gaseous NiCl2(NHMe2) (name: dichloro(dimethylamine)nickel) was studied in r2SCAN-D4//ωB97X-D3(BJ) (remark: the singlet is spin-contaminated, so the true gap may differ much), where its singlet energy relative to the triplet (without ZPE) equals 0.40 eV.

the reaction CH2CHCH* → CHCHCH* + H* on Al-terminated θ-CuAl2(001) was studied in rev-vdW-DF2, where its C-H bond length in the transition state (breaking bond) equals 1.65 Å, its magnitude of the imaginary frequency at the transition state in the rigid-slab approximation equals 907 cm^-1, its net atomic Bader charges summed over the adsorbate in the transition state equals -2.32 e and its E_ZPE(TS) − E_ZPE(IS) equals -0.19 eV.

Within rev-vdW-DF2, Rh(Me-amd)(CO)2 adsorbed on Rh(111) (Me-amd: N,N'-dimethylacetamidinate) is found to have a d_C–C of the adsorbed species of 1.49 Å, a Rh–O bond length in the adsorbate of 2.13 Å and a maximum C-O bond length within the adsorbate of 1.25 Å.

Within LDA, Ti,C-codoped wurtzite AlN with 8.33% of the cation sites occupied by Ti and 8.33% of the anion sites by C (zero stress, one Al44Ti4C4N44 special quasirandom structure (SQS)) (remark: the same calculation in r2SCAN+rVV10 missed its lab check) is found to have a squared thickness-mode coupling factor k_t² of 10.7 %.